Formula  Space group  Method  Remark  Result
Zr3Al3Si2  P-62m  r²SCAN  -  plasma energy ħω_p 2.22 eV; RMS Fermi velocity 2.70 ×10⁵ m/s; product of resistivity and mean free path 30.2 ×10⁻¹⁶ Ω m²; smallest intraband plasma frequency 1.44 eV; maximum plasma frequency 2.51 eV; ρλ product along the best axis 23.4 ×10⁻¹⁶ Ω m²
Sc2ZrZn2  Cmcm, No. 63  r²SCAN  -  net spin moment 0.05 μ_B/atom
SnVSe2  P63/mmc, No. 194  r²SCAN  -  Bader partial charge averaged over Sn sites 0.35 e; Bader partial charge averaged over V sites 1.32 e; Bader partial charge averaged over Se sites -0.84 e
Sc2MgCoC  P4/mmm, No. 123  r²SCAN  metallic, and in good metals electrons carry most of the heat  B/G 1.45; longitudinal wave velocity 7.23 km s⁻¹; shear sound velocity 4.33 km s⁻¹; average speed of sound 4.80 km s⁻¹; TD 567 K; minimal lattice thermal conductivity (k_min) 1.4 W m-1 K-1
CrRhPt2  P4/mmm, No. 123  r²SCAN  -  Bader volume averaged over Cr sites 9.4 Å³; Bader volume averaged over Rh sites 14.4 Å³; Bader volume averaged over Pt sites 16.7 Å³
K2AuTaS4  Fddd, No. 70  r2SCAN+rVV10 shifted to the HSE06 gap  -  direct absorption onset at α = 1 μm⁻¹ 3.20 eV; calculated excess of the optical onset over the energy gap 0.12 eV; direct absorption onset at α = 10 μm⁻¹ 3.71 eV; direct absorption coefficient at 589 nm 0.00 per μm; η_max of an ideal 0.5 μm thick solar cell (direct transitions only) 2.7 %
ordered Sr0.8Ca0.2F2  I4/m, No. 87  r2SCAN + SOC  -  spin-splitting energy ΔE (VB) 0.00 meV; linear-in-k valence-band spin-splitting parameter 0.00 eV Å; conduction-band spin splitting 0.00 meV; SOC-induced spin-splitting parameter α (conduction band) 0.00 eV Å
KCu2NbSe4  Ama2, No. 40  r2SCAN+rVV10  -  hole effective mass along a 0.61 m_0; b-axis hole effective mass 2.1 m_0; hole mass parallel to the c-axis 2.5 m_0
La2AuTe  Cmcm  r2SCAN+rVV10  -  average volume per atom 30.7 Å³ per atom
Ba2CdTe3  Pnma, No. 62  r2SCAN+rVV10 shifted to the HSE06 gap  -  long-wavelength refractive index 2.56; high-frequency relative permittivity 6.54; refractive index at 589 nm 2.83; Δn(λ → ∞) 0.007; birefringence at 589 nm 0.009; direct absorption onset at α = 1 μm⁻¹ 2.37 eV
RbScPuBr6  P-31c  r2SCAN+U  -  magnetisation μ0M 0.20 T
Y3RhIr2Zn3  P-62m, No. 189  r²SCAN  -  yttrium electric field gradient (Vzz) 3.82 ×10²¹ V/m²; ηQ(Y) 0.97; rhodium electric field gradient (Vzz) -3.05 ×10²¹ V/m²; ηQ(Rh) 0.00; zinc electric field gradient (Vzz) -2.08 ×10²¹ V/m²; ηQ(Zn) 0.01